DFT results

Cs4BaSrTh2O8 (space group C2/m)
functional: r2SCAN
shear modulus: 31 GPa
Young's modulus: 80 GPa